Simulation summary

formula  system  functional  remark  ⁶⁹Ga quadrupole coupling constant [MHz]  Voronoi spin population of the atom [electrons]
GaN (gallium nitride)  complex formed by a F interstitial defect and a Ga-site vacancy, charge +1, spin 3/2, about C3v symmetry, nucleus: Ga with 4 N at 1.94 to 1.98 Å, 4.94 Å from the atom with the most spin  r2SCAN on HSE06 geometries  a state with opposed spins is lower; the ground state is unsure  10.2  0.001